formula  symmetry  functional  remark  energy of mixing from Ag3SbO4 and Na3SbO4 in the P4122 structure [meV/atom]
NaAg11Sb4O16  P2  SCAN  doubtful: it includes the strain energy of another functional's geometry  0.270